DFT results

Formula; Space group; Functional; Volume per atom [A^3/atom]
YTaN2O; Ima2, No. 46; MACE-MPA-0 (machine-learned potential); 13